| Formula | Symmetry | System | Functional | Remark | Result | experiment |
|---|---|---|---|---|---|---|
| Ga2NP | P-6m2 | on the lattice of Al2NP | r2SCAN | doubtful: the gap is so narrow that the bands may be crossed or inverted | calculated bandgap 0.08 eV | - |
| Ag2CuSn | P3m1 | at 4 GPa | LDA | - | volume per atom 16.4 Å^3/atom | - |
| ZrAl2SrO6 | P4/mmm, No. 123 | - | r2SCAN | - | me* 0.65 m_e | - |
| vanadium monoboride | Fm-3m, No. 225 | uniaxial strain ∥ [110]: -2.25% | PBEsol | - | density of states at the Fermi level 0.265 states/eV per atom; mean magnitude of the group velocity on the Fermi surface 4.380 10⁵ m/s | - |
| ordered Sn0.4375Ge0.125Si0.4375 | P3m1, No. 156 | - | MACE-MPA-0 (machine-learned potential) | - | volume per atom 26.9 Å^3/atom | - |
| trigonal tellurium | - | - | PBEsol | - | lattice parameter a 4.297 angstrom; c 5.951 angstrom; crystallographic density Dx 6.682 g/cm³ | a = 4.45, c = 5.92 Å (hexagonal), density = 6.24 g/cm³ (hexagonal-rhombohedral, metallic) |
| CuLiH2 | P4/mmm, No. 123 | - | PBEsol+D3(BJ) | - | ΔEf -0.18 eV atom⁻¹ | - |
| NbHf4N5 | I4/mmm, No. 139 | biaxial ε∥ = -2.4%, (100) plane | PBE | - | strain-induced change in total energy 21.83 meV atom⁻¹; ⟨σ∥⟩ (tension positive) -13.17 GPa | - |